Calculated properties

1. C16 Zr2Fe: r2SCAN (remark: without LO-TO splitting) top optical phonon 203 cm⁻¹
2. SmBS3 [#33], at 300 K: r2SCAN median free path (heat carriers) 24 nm, median speed (heat carriers) 2.5 km/s, median lifetime (heat carriers) 9.0 ps
3. Zn2CrN3 [#36]: r2SCAN mean on site force constant (Zn) 137 N/m, mean on site force constant (Cr) 481 N/m, mean on site force constant (N) 235 N/m
4. NaAl(PO4)F [#15]: r2SCAN highest polar longitudinal frequency 1173 cm-1